DFT results

DFT-PBE predicts that Cu₃HgC (Pm-3m) (biaxially strained by +1.2% in the (001) plane) (remark: without LO-TO splitting) has a highest zone-center phonon of 581 cm-1.

SevenNet-0 (machine-learned potential) predicts that HfZr₂TiSi₈ (Cm) (remark: without LO-TO splitting) has a highest zone-center phonon of 396 cm-1.